formula & space group & case & theory & electron affinity (EA) [eV] \\
\hline
BaThTe4 & C2/m & (110) surface, 5.7 Å film & PBEsol & 4.1 \\